According to r2SCAN + T-matrix and Boltzmann transport, an yttrium-for-zinc substitution in rhombohedral ZnInGaO4 in R3m, no. 160 (ordered model, q = +1, n_def = 1×10²⁰ cm⁻³, without phonon-carrier scattering) (remark: this method missed its lab check on dopants that give free carriers; the defect's scattering is probably a little low; the real, disordered material conducts heat much less well) has a κph(300 K) along c of 14.4 W/(m·K).

According to r²SCAN, H_i near the a-HfO2/a-In2O3 interface (d = 0.6 Å from interface 1 into a-In2O3, bonding: 1 O (q = +1), 2 Hf + 1 In (q = -1)) (remark: one site in one model; a metastable level in HSE06; the same calculation in HSE06 missed its lab check) has a (0/-1) charge transition level above the a-In2O3 VBM of 0.56 eV.

At the HSE06 ΔSCF on r2SCAN+rVV10 geometries level, a surface Al atom (bonded to 3 N, and to N of the adsorbate; 0.2 Å above the adsorbate-free surface's top heavy atom) beside the adsorbed product of the step SiH3(NiPr2) → SiH3* + NiPr2* on clean AlN(10-10) (surface coverage 1.08 nm⁻²) (remark: its lab check passed, but had no case like this; the product may have lower forms) shows an Al 2p3/2 CLS relative to the substrate component of 0.73 eV.

According to HSE06 (partly with r2SCAN force constants) + T-matrix and Boltzmann transport, a gold-for-gallium substitution in GaAs (charge state 0, 2 unpaired spins) (remark: the same calculation in r2SCAN missed its lab check; leaves out scattering by the defect's spin or reorientation; rough, as its electronic state depends on the k-points) has a threshold defect concentration (10% decrease in lattice thermal conductivity κ_lat, 300 K) of 1.5e+18 cm^-3 and a threshold defect concentration (50% decrease in lattice thermal conductivity κ_lat, 300 K) of 4.2e+19 cm^-3.

At the r2SCAN on HSE06 geometries level, a molybdenum-for-titanium substitution in rutile (TiO2) (charge +1, spin 1/2, about Cs symmetry, nucleus: Ti with 6 O at 1.94 to 2.01 Å, 3.6 Å from the atom with the most spin, mean of 2 alike) (remark: not checked against measurements; its structure isn't quite that of the measured centre) shows a CQ(⁴⁷Ti) of -17.8 MHz.

According to ωB97M-V/C-PCM//B3LYP-D4, the Ge–Si oxidation reaction between ClO⁻ and the Ge(SiH3)2(OH)–SiH3 molecular cluster model of SiGe in aqueous solution (3 additional explicit water molecules, 1 M etchant, single-step oxidation, alternative to the lowest pathway found) (remark: this method missed its lab check; only the oxidant's O transfer was searched, and its Cl transfer may be much faster; ωB97M-V's barriers for Ge and SiGe are far above those from measured etch rates) has an overall free-energy barrier ΔG‡ (25 °C, largest climb from the reactants or any earlier minimum) of 33.0 kJ mol⁻¹.

According to r2SCAN on HSE06 geometries, the complex formed by a niobium-for-zirconium substitution and a fluorine-for-oxygen substitution in monoclinic ZrO2 in P2_1/c, no. 14 (charge +1, spin 1/2, on the O site with 3 Zr at a mean 2.09 Å, about C1 symmetry, nucleus: Zr with 7 O at 2.05 to 2.26 Å, 3.4 Å from the atom with the most spin) (remark: hardly checked against measurements for such a metal; the isotropic part is numerically unsure by about 3 MHz; the isotropic part lacks core polarization; in a test radical the isotropic part was over 25% off the all-electron value) has a ⁹¹Zr isotropic hyperfine coupling constant of -9.86 MHz.

According to r2SCAN+rVV10, the reaction O-H* + O-Ni(C5H5)* → (O)2Ni* + CpH (later ligand exchange; following O-H* + NiCp2 → O-Ni(C5H5)* + CpH; the grafted Ni is bonded to one O and one OH of the surface) on amorphous SiO2 with 4.1 OH per nm² (1.45 nm² cell) (remark: one patch of a glass that a learned potential made) has a QTAIM (Bader) charge of the reacting O atom at the transition state of -1.45 e, a QTAIM (Bader) charge of the reacting H atom at the transition state of 0.40 e and a QTAIM (Bader) charge of the reacting Ni atom at the transition state of 1.15 e.

At the HSE06 on r2SCAN geometries level, amorphous silicon oxycarbide with 9% C and without H, containing one interstitial Y atom (charge state q = +3, electron chemical potential at midgap, average over the cells' most stable sites) (remark: not checked against measurements; the glass is a bond-switching model) shows a solution energy relative to an isolated Y atom of -4.35 eV.

According to r2SCAN on r2SCAN+rVV10 geometries, a C atom (in C6H16NSi; bonded to H, N and 2 C; one of 2 alike) of reacted SiH3(NiPr2) (split into C6H16NSi (on Cu) and H (on Cu)) on pristine Cu(100) (surface coverage 0.99 nm⁻²) (remark: other products may be lower; the hole is probably overscreened in this small cell) has a Bader charge on core-ionised C, counting the hole's positive charge of -0.71 e and a change in adsorbate Bader electron population from the ground state to the core-hole state (overestimates electron transfer) of 0.47.

At the r²SCAN level, a Ga atom (neighbours O at 1.80, 1.84, 1.86 and 1.86 Å; nearest metal Ga at 2.96 Å) in amorphous multicomponent oxide with In, Ga and Zn cations in a mole ratio of 2:3:1 (quenched structure 7, no defects) (remark: not checked against measurements; a learned potential made the glass) shows an initial-state gallium 1s core-electron binding energy minus its mean value in the film without defects of -0.28 eV.

At the r2SCAN+rVV10 level, a parallel bilayer of MgCl2 in AbC CaB stacking (stacking listed bottom to top, anions in uppercase) (remark: not checked against measurements) shows a relative energy with respect to AbC AbC stacking of 45.22 meV per unit cell and a van der Waals gap (distance between facing atomic planes) of 3.671 Å.